When BSi<sub>2</sub>P (I-42d, No. 122) (P = 8 GPa) is calculated with HSE06, the lowest zone-center optical phonon frequency (negative if imaginary) is 206.7 cm-1. When Al5PAsSb3 (Imm2) (at 1 GPa) is calculated with r2SCAN, the lowest zone-center optical phonon frequency (negative if imaginary) is 57.47 cm-1. We ran rVV10 on Zr<sub>3</sub>SeTe<sub>5</sub> (P3m1, No. 156) and found that its lowest zone-center optical phonon frequency (negative if imaginary) is 20.75 cm-1. When ordered LaW<sub>2</sub>Si<sub>0.5</sub>Ge<sub>1.5</sub>C (I4mm, No. 107) is calculated with PET-MAD-S 1.6 (machine-learned potential), the lowest zone-center optical phonon frequency (negative if imaginary) is 90.77 cm-1. We ran PBEsol on Pb4MgSe2Te3 (R3m) and found that its lowest zone-center optical phonon frequency (negative if imaginary) is 32.93 cm-1. When ordered Si<sub>0.75</sub>Ge<sub>0.25</sub>TeI (P1, No. 1) (ε<sub>biax</sub> = -2.25% in the (010) plane, all other strains zero) is calculated with r²SCAN+D3(BJ), the lowest zone-center optical phonon frequency (negative if imaginary) is 31.56 cm-1. When Lu<sub>2</sub>Mn<sub>3</sub>NiSi<sub>4</sub> (C222, No. 21) is calculated with MACE-MPA-0 (machine-learned potential), the lowest zone-center optical phonon frequency (negative if imaginary) is 82.55 cm-1. When Ti<sub>4</sub>Ta<sub>4</sub>CrMo (P-1, No. 2) (ε<sub>biax</sub> = -3.6% in the (001) plane, all other strains zero) is calculated with PBEsol, the lowest zone-center optical phonon frequency (negative if imaginary) is 103.7 cm-1. We ran LDA on BiSbSeTe<sub>2</sub> (P2/m, No. 10) ([010] axis strained uniaxially by +1.5%) and found that its lowest zone-center optical phonon frequency (negative if imaginary) is 45.27 cm-1. We ran PBEsol on CsRbHOF (Cm) and found that its lowest zone-center optical phonon frequency (negative if imaginary) is 46.15 cm-1, its average high-frequency dielectric constant is 2.339 and its static refractive index n(0) averaged over directions is 1.529. We ran PBEsol on Zn<sub>2</sub>HfO<sub>4</sub> (Imma, No. 74) and found that its lowest zone-center optical phonon frequency (negative if imaginary) is 42.05 cm-1, its average high-frequency dielectric constant is 4.588 and its static refractive index n(0) averaged over directions is 2.142. When CsNa<sub>2</sub>BiBr<sub>6</sub> (R3, No. 146) is calculated with PBEsol, the lowest zone-center optical phonon frequency (negative if imaginary) is 29.54 cm-1, the average high-frequency dielectric constant is 3.485, the static refractive index n(0) averaged over directions is 1.867 and the refractive index difference n<sub>e</sub> − n<sub>o</sub> is -0.012. When AgBSe<sub>2</sub> (Cc, No. 9) (P = 4 GPa) is calculated with r2SCAN, the lowest zone-center optical phonon frequency (negative if imaginary) is 32.84 cm-1. When K<sub>2</sub>CdBr<sub>2</sub>Cl<sub>2</sub> (C2/m, No. 12) (ε<sub>biax</sub> = -2.25% in the (001) plane, all other strains zero) is calculated with HSE06, the lowest zone-center optical phonon frequency (negative if imaginary) is 50.81 cm-1. We ran PBEsol on ordered Ga<sub>0.5</sub>Al<sub>0.5</sub>BN<sub>2</sub> (Amm2, No. 38) (under biaxial strain of -2.25% in the (001) plane) and found that its lowest zone-center optical phonon frequency (negative if imaginary) is 190.4 cm-1. When wurtzite InP (P63mc) is calculated with AM05, the lowest zone-center optical phonon frequency (negative if imaginary) is 54.25 cm-1.